Simulation summary

Calculations on O interstitial near the interface of SiO2 and Si0.75Ge0.25(001) strained to Si (interface 2, 3.7 Å into a-SiO2, charge 0: bonded to 1 O + 1 Si, charge -2: bonded to 2 Si) with HSE06 (remark: one site in one model; one charge is only metastable; its depth differs with its charge; this method missed its lab check) yield a thermodynamic charge transition level ε(0/-1) referenced to the Si0.75Ge0.25 valence band maximum of -0.14 eV, a conduction band minimum of Si0.75Ge0.25 minus the (0/-1) charge transition level of 1.05 eV, a Fermi level above the amorphous SiO2 VBM at which charge states 0 and -1 have equal formation energy of 4.03 eV and a (0/-1) charge transition level below the CBM of amorphous SiO2 of 3.44 eV.
With TASK, we obtain for a Si vacancy near the interface of a pseudomorphically strained Si layer on Si0.75Ge0.25(001) (d_int = 7.6 Å in Si0.75Ge0.25 (interface #1), 1NN shell: 1 Ge, 3 Si) (remark: one site in one model; one charge is only metastable; a broken-symmetry spin state; the same calculation in HSE06 missed its lab check) a thermodynamic charge transition level ε(+1/0) referenced to the Si0.75Ge0.25 valence band maximum of -0.13 eV.
Calculations on an interstitial H defect in the near-interface region of a HfO2/SiO2/Si0.75Ge0.25(001) stack with the Si0.75Ge0.25 strained to match Si (in amorphous SiO2, 1.4 Å from interface 1, where the upper (001) face of Si0.75Ge0.25 meets SiO2, in charge state +1 bonded to 2 Si, in charge state -1 to 1 Si) with HSE06 (remark: one site in one model; its rebonding leaves an atom further out short of a bond; its depth differs with its charge; this method missed its lab check) yield a thermodynamic charge transition level ε(+1/0) referenced to the Si0.75Ge0.25 valence band maximum of 0.32 eV, a conduction band minimum of Si0.75Ge0.25 minus the (+1/0) charge transition level of 0.60 eV, a Fermi level above the amorphous SiO2 VBM at which charge states +1 and 0 have equal formation energy of 4.43 eV, a (+1/0) charge transition level below the CBM of amorphous SiO2 of 3.04 eV, a Fermi level above the amorphous HfO2 VBM at which charge states +1 and 0 have equal formation energy of 3.77 eV and a (+1/0) charge transition level below the CBM of amorphous HfO2 of 1.79 eV.